Calculated properties

Calculations on the (10-10) surface of Ag3AuSe2 (R32) (6.3 Å film) with GGA-PBEsol yield an ionization potential of 5.60 eV.
Calculations on a S_Te center (site 3 of 4) in trigonal Cd2ZnSeTe2 (P3m1) (1-in-16 replacement) with r2SCAN meta-GGA yield a lattice constant a of 4.405 Å, a lattice constant c of 21.71 Å, a mean distance from the doped site to its 4 nearest neighbours of 2.565 Å and a change in volume per atom of -1.405 %.
With r2SCAN meta-GGA, we obtain for a Vac_Hf (q = 0) center in orthorhombic HfZr2N (Cmc2_1) (32 atoms/cell) a mean outward shift of the defect site's first shell of neighbours of 0.109 Å and a largest shift of a host atom of 0.112 Å.
With rev-vdW-DF2, we obtain for a 2D sheet of trigonal HfSeTe (P-3m1) (1-layer-thick film) a density of states within about 0.2 eV of the Fermi level of 0.248 states/eV per atom.
Calculations on a neutral Co vacancy (site 4 of 7) in Co13Ni3 (Amm2) (32-atom cell) with vdW-DF2 yield a density of states within about 0.4 eV of the Fermi level of 1.102 states/eV per atom, a spin polarisation near the Fermi level of -55.79 %, a net spin moment of the cell of 43.28 μB and a largest spin moment on one atom of 1.638 μB.
With r2SCAN meta-GGA, we obtain for a Vac_Pt (q = 0) center in rhombohedral PtNi3GeSi3 (R3) (32-atom supercell, elemental reference states) a formation energy of 0.83 eV.
With GGA-PBEsol, we obtain for Fe2Ir3Zn (P4/mmm) a density of states within about 0.2 eV of the Fermi level of 0.908 states/eV per atom, a spin polarisation near the Fermi level of 2.64 %, a shear modulus (Hill average) of 131.8 GPa, a Young's modulus (Hill average) of 338.5 GPa, an elastic constant C11 of 484.1 GPa and an elastic constant C12 of 113.9 GPa.
With r2SCAN meta-GGA, we obtain for a Sc_Al center in τ-MnAl (1-in-16 replacement) a lattice constant a of 2.757 Å, a lattice constant c of 3.590 Å, a mean distance from the doped site to its 12 nearest neighbours of 2.734 Å and a change in volume per atom of 1.758 %.
Calculations on tetragonal TiNb2TaC4 (P4/mmm) with HSEsol yield a density of states within about 0.4 eV of the Fermi level of 0.300 states/eV per atom.
Calculations on the (11-20) face of rhombohedral NaLi4NBr2 (R-3m) (d_slab = 7.6 Å) with HSE12s yield an electron affinity of 1.88 eV.
Calculations on the (0001) face of trigonal Sr3As2 (P-3m1) (d_slab = 20.2 Å) with WC (remark: doubtful: it includes the strain energy of another functional's geometry) yield a surface energy of 0.51 J/m2.
Calculations on an Ir_Pt center (next to 2 Ag and 10 Pt) in hexagonal Pt13Ag3 (P-6m2) (1-in-26 replacement) with GGA-PBEsol yield a density of states within about 0.4 eV of the Fermi level of 1.094 states/eV per atom.
With HSE06 hybrid DFT, we obtain for the (100) face of tetragonal MgPtGa3 (I4mm) (d_slab = 7.6 Å) (remark: doubtful) a density of states within about 0.2 eV of the Fermi level of 0.264 states/eV per atom.
With HSE06 hybrid DFT, we obtain for the (010) face of orthorhombic CoGa2 (Fddd) (d_slab = 8.7 Å) a density of states within about 0.2 eV of the Fermi level of 0.474 states/eV per atom.
With r2SCAN meta-GGA, we obtain for a Mo_Ti center in tetragonal TiIr4Zn2Ga (P4/mmm) (1-in-4 replacement) a density of states within about 0.4 eV of the Fermi level of 0.215 states/eV per atom.
With DFT-LDA, we obtain for a Ga_Mo center in alpha-MoB2 (1-in-8 replacement) (remark: doubtful: it includes the strain energy of another functional's geometry) a substitution energy of 3.02 eV.
Calculations on the (0001) face of hexagonal Mo3InS3 (P6_3/m) (d_slab = 4.4 Å) with HSE06 hybrid DFT yield a work function of 4.61 eV.
With DFT-LDA, we obtain for a Si_As center in cubic Cu3AsSe4 (P-43m) (1-in-8 replacement) (remark: doubtful: it includes the strain energy of another functional's geometry) a substitution energy of -1.15 eV.
Calculations on the (100) face of tetragonal ZnTe (P4_2/mnm) (d_slab = 14.8 Å) with DFT-LDA yield an ionization potential of 5.51 eV. In experiments on ZnTe (cubic), the ionisation energy is 5.76 eV (298 K, photoelectric threshold).
Calculations on a Vac_As (q = 0) center (site 3 of 4) in tetragonal In5Al2As7 (I-4m2) (28-atom supercell, elemental reference states) with r2SCAN meta-GGA yield a formation energy of 3.26 eV.
With vdW-DF-cx, we obtain for monoclinic Nb3ReSe8 (Cm) a magnetic moment of 0.00 μB/atom.
With r2SCAN meta-GGA, we obtain for the (100) face of tetragonal NbNiAl2 (I-4m2) (d_slab = 3.8 Å) a work function of 3.96 eV.
Calculations on a Vac_Se (q = 0) center in tetragonal CdZn2SSe2 (I-4m2) (30 atoms/cell) with r²SCAN50 yield a computed widest gap near the Fermi level of 4.561 eV and a computed gap between filled and empty levels of 4.561 eV.
With PET-MAD-S 1.6 (machine-learned potential), we obtain for Ta4Ru (I4/m) (remark: without LO-TO splitting) a highest zone-center phonon of 183 cm-1.
Calculations on tetragonal Ca2PdIn (P4/mmm) with PET-OMat-S (machine-learned potential) (remark: doubtful: it relaxed to a cell whose proportions differ from the given one's by over 8%) yield a formation energy of -0.56 eV/atom.
Calculations on a Ge_W center in tetragonal WO3 (P-42_1m) (1-in-8 replacement) with DSH (remark: doubtful) yield a computed widest gap near the Fermi level of 1.947 eV. In the lab, undoped WO3 (P21/c) shows a band gap of 2.7 eV (indirect).
Calculations on the (001) face of tetragonal WRu2 (I4_1/amd) (d_slab = 5.9 Å) with HSE06 hybrid DFT yield a computed band gap of 0.00 eV.
Calculations on an As_Sn center in hexagonal Pt2SnSi2 (P6_3/mmc) (1-in-8 replacement) with r2SCAN meta-GGA yield a density of states within about 0.4 eV of the Fermi level of 0.303 states/eV per atom.
Calculations on an Ir_Ga (q = 0) center in tetragonal Ti5IrGa2 (I4/mmm) (32 atoms/cell) with MGGAC yield a density of states within about 0.4 eV of the Fermi level of 0.806 states/eV per atom.
Calculations on a Vac_Mg (q = 0) center (6-fold site) in monoclinic Mg4TiSiO8 (C2/m) (28-atom supercell, elemental reference states) with GGA-PBEsol yield a formation energy of 8.53 eV.
Calculations on the (001) face of monoclinic Ca2Pd6Sb (C2/m) (d_slab = 12.1 Å) with DFT-LDA (remark: doubtful: it includes the strain energy of another functional's geometry) yield a surface energy of 1.41 J/m2.
With GGA-PBEsol, we obtain for the (10-11) surface of SrMg2As2 (P-3m1) (10.1 Å film) an electron affinity of 2.47 eV.